We ran HSE06 on r²SCAN geometries on Ga on As's site at the As core of the 90° Shockley partial in GaAs in F-43m (Burgers vector 1/6⟨112⟩, line along ⟨110⟩, glide plane (111), core structure: glide set, with the double-period reconstruction, one defect per 16.0 Å of line) (remark: the same calculation in r2SCAN missed its lab check in Si; includes the potential of a charged line, which depends on the cell) and found that its binding energy to the dislocation (positive = attractive) for a mid-gap Fermi level, charge state -2 at the core and -1 in the bulk is 1.92 eV, its dislocation binding energy of the defect with charge -1, positive if attractive is 1.76 eV and its dislocation binding energy of the defect with charge -2, positive if attractive is 1.97 eV.

When sodium interstitial at the 90-degree Si-core basal-plane Shockley partial in silicon carbide (SiC) in P6_3mc (4H polytype, Burgers vector 1/3⟨1-100⟩, line along ⟨11-20⟩, glide plane (0001), core structure: glide set, with the double-period reconstruction, one defect per 12.3 Å of line) is calculated with r2SCAN (remark: this method missed its lab check in Si), the defect–dislocation interaction energy, attraction counted as positive, Fermi energy 0.48 eV above the valence band edge is 1.92 eV and the defect–dislocation interaction energy, attraction counted as positive, Fermi energy 2.4 eV above the valence band edge is 1.92 eV.